With DFT-PBEsol, we obtain for a zinc-for-aluminum substitution (site 1 of 2) in ordered In0.4Al0.6N (C2, #5) (site fraction 1/9) a cell spin magnetic moment of 1 μB and a maximum spin magnetic moment on a single atom of 0.156 μB. With HISS, we obtain for a Sc6PAs5(0 1 0) slab (C2/m, #12) (film thickness 17.1 Å) a computed E_gap of 0.00 eV. With DFT-r2SCAN, we obtain for EuBi2O4Br (P4/mmm, #123) a DOS within ~0.4 eV of E_F of 0.128 states/eV per atom, a spin polarization around the Fermi energy of 98.74 % and a maximum spin magnetic moment on a single atom of 5.881 μB. Calculations on Rb3KC4O4 (Amm2) with DFT-PBEsol yield a mean atomic volume of 17.6 Å^3/atom. With OFR2, we obtain for Rh5Pt7 (C2/m, #12) a DOS within ~0.4 eV of E_F of 1.593 states/eV per atom. With AM05, we obtain for an indium-for-tin substitution in Ti5Ga2Sn (Fmmm, #69) (site fraction 1/4) (remark: doubtful: it includes the strain energy of another functional's geometry) an energy of substitution of 0.94 eV. Calculations on a scandium-for-indium substitution in In2GeSiO7 (Cm, #8) (site fraction 1/6) with DFT-r2SCAN yield a lattice constant a of 6.640 Å, a lattice parameter b of 8.708 Å, a cell length c of 4.825 Å, an average distance from the dopant site to its 6 nearest neighbors of 2.124 Å and a relative variation of the volume per atom of -0.610 %. Calculations on a cadmium-for-aluminum substitution in W3Al (Pm-3n, #223) (site fraction 1/8) with MACE-MPA-0 (machine-learned potential) yield an energy of substitution of 2.63 eV. With OFR2, we obtain for Fe2Ga2S5 (P-3m1, #164) (remark: not the ground state) a computed E_gap of 0.00 eV. With DFT (LDA), we obtain for the neutral gold self-interstitial in Ca2Pt3AuGe4 (P-4m2, #115) (30-atom supercell, referenced to the pure elements) (remark: doubtful: it includes the strain energy of another functional's geometry) a defect formation enthalpy ΔH_f of 1.35 eV. With AM05+U, we obtain for a germanium-for-aluminum substitution in AgCuAl2Te4 (I-42m, #121) (site fraction 1/8) a computed energy separation between the highest filled and lowest empty states of 0.000 eV. Calculations on neutral antisite sodium on the potassium sublattice in KNaSmNbO5 (P4/nmm, #129) (cell size N_atoms = 36) with SCAN+rVV10 yield a cell spin magnetic moment of 20 μB and a maximum spin magnetic moment on a single atom of 4.952 μB.